Calculations on YTiIr2Al (I-4m2) with HSE06 yield a theoretical band gap of 0.00 eV.
With HSE06, we obtain for tetragonal Ti2Ga3 (P4/m, tetragonal) a theoretical band gap of 0.00 eV.
With LDA, we obtain for a tetragonal MoIr3Al2(110) slab (P4/mmm, tetragonal) (4.1-Å-thick slab) a theoretical band gap of 0.00 eV.
With HSE06, we obtain for an orthorhombic K2PtSb2(100) slab (Cmcm, orthorhombic) (13.8-Å-thick slab) (remark: doubtful: the cells may differ in a second way, such as a distortion that only some of them made, so their differences needn't come from the stated change) a theoretical band gap of 1.30 eV.
With LDA, we obtain for an orthorhombic RbKPt2O4(010) slab (Amm2, orthorhombic) (11.8-Å-thick slab) a theoretical band gap of 0.00 eV.
With HSE06, we obtain for a trigonal KRuTeO6(11-20) slab (P312, trigonal) (5.2-Å-thick slab) (remark: not the ground state) a theoretical band gap of 2.90 eV.
Calculations on the (100) surface of BaAg2SnS2Se2 (C2) (12.3 Å film) with HSE06 yield a theoretical band gap of 1.70 eV.
With HSE06, we obtain for the (010) surface of MgVO3 (Cmcm) (20.3 Å film) a theoretical band gap of 3.59 eV.
Calculations on a tetragonal Pd4Ag5(001) slab (I4/mmm, tetragonal) (4.0-Å-thick slab) with LDA yield a theoretical band gap of 0.00 eV.
With HSE06, we obtain for a monoclinic Ti7Nb3(100) slab (C2/m, monoclinic) (13.0-Å-thick slab) a theoretical band gap of 0.00 eV. When bulk Ti7Nb3 (phase not stated) is measured, the band gap is 0 eV (a metal, no gap).
With BEEF-vdW, we obtain for orthorhombic Ga5NAs4 (Imm2, orthorhombic) a theoretical band gap of 0.00 eV.
With HSEsol+SOC, we obtain for the (10-10) surface of TaMo5 (P-3m1) (7.7 Å film) a theoretical band gap of 0.00 eV.
Calculations on hexagonal SnAt2 (P6_3mc, hexagonal) with TASK yield a theoretical band gap of 2.03 eV.
With HSE12s, we obtain for LaRh2Si2N (I4/mmm) a theoretical band gap of 0.00 eV.
Calculations on tetragonal CaPt2GeSi (P4/nmm, tetragonal) with HSE06 yield a theoretical band gap of 0.00 eV.
Calculations on the (100) surface of WPt2Ni (I4/mmm) (7.6 Å film) with r²SCAN yield a theoretical band gap of 0.00 eV.